First-principles data

substitutional F at the O site in low-density amorphous InGaZnO4 (ρ = 5.53 g/cm³), at an O site originally bonded to Zn at 1.96 Å, In at 2.05 Å, In at 2.07 Å by HISS (remark: a learned potential made the glass; not checked against measurements; one site in one model) => reaction energy of filling the O vacancy (negative if favourable) (from ½F2, charge 0 when empty and +1 when filled, Fermi level at the conduction band minimum) -4.28 eV, reaction energy of filling the O vacancy (negative if favourable) (from ½F2, charge +2 when empty and +1 when filled, Fermi level at the conduction band minimum) -5.92 eV